When Mo2P3 (#187) (+1.5% biaxial strain in the (0001) plane) is calculated with r²SCAN, the lowest optical-branch frequency at the BZ center (negative for an imaginary mode) is 143.7 cm-1. We ran r²SCAN on Pb2GeSn (#156) and found that its lowest optical-branch frequency at the BZ center (negative for an imaginary mode) is 20.26 cm-1.